DFT results

Compound & Space group & System & Method & Remark & Result \\
\hline
YPtSn & No. 216 & - & DFT-HSE06 & without LO-TO splitting & highest-frequency Γ mode without LO–TO splitting 176 cm⁻¹ \\
V$_{2}$Pt$_{3}$ & No. 71 & -1.5% (100) biaxial strain & DFT-r2SCAN & - & distance from platinum to the furthest atom in its first coordination sphere 2.767 Å; (100) out-of-plane strain 0.937 % \\
RuCu$_{3}$Al$_{8}$ & No. 21 & +2.4% (010) biaxial strain & MACE-MPA-0 (machine-learned potential) & - & E(ε) − E(0) 9.920 meV/atom; average in-plane normal stress (+ tensile, − compressive) 4.136 GPa \\
wurtz-stannite AgCd$_{2}$GaS$_{4}$ & - & -1.5% (001) biaxial strain & DFT-PBEsol & - & effective mass of electrons 0.13 m_e \\
SmSF & No. 129 & at 16 GPa & DFT-r2SCAN & - & magnetization M 1.7 Bohr magnetons per atom \\
La$_{4}$InSbSe$_{2}$ & No. 10 & - & HISS & - & theoretical band gap E$_{g}$ 0.0 eV \\
V$_{3}$GeO$_{8}$ & No. 71 & - & DFT-r2SCAN & - & lattice parameter a 5.928 Å; cell parameter along the b axis 6.259 Å; lattice constant c 6.280 Å; density 5.037 g/cm³; average nearest-neighbour interatomic distance 1.885 Å \\
TaSn$_{3}$S$_{8}$ & No. 164 & -1% (0001) biaxial strain & r2SCAN+D3(BJ) & - & average volume per atom 22 Å³ per atom \\
MnRhPtNi & No. 47 & - & SevenNet-0 (machine-learned potential) & - & bulk modulus K 148 GPa \\
Ti$_{3}$Co$_{4}$Cu & No. 166 & - & DFT-HSE06 & - & average DOS within approximately ±0.2 eV of the Fermi level 0.366 states/eV per atom; Voigt–Reuss–Hill shear modulus 65.35 GPa; VRH Young's modulus 177.2 GPa; C$_{11}$ 341.9 GPa; C$_{12}$ 154.4 GPa; C$_{13}$ 128.3 GPa \\
SbNO & I212121 & -1.5% uniaxial strain along [001] & PET-MAD-S 1.6 (machine-learned potential) & - & average volume per atom 20 Å³ per atom \\
Mn$_{2}$Ga$_{2}$S$_{5}$ & No. 164 & spin polarization neglected & r2SCAN-L & - & average DOS within approximately ±0.4 eV of the Fermi level 0.513 states/eV per atom \\